First-principles data

Formula & Space group & Method & Bulk modulus [GPa] \\
\hline
La3SnO & Pm-3m & AM05 & 76 \\
TiAlSe & P4/nmm & optPBE-vdW & 92 \\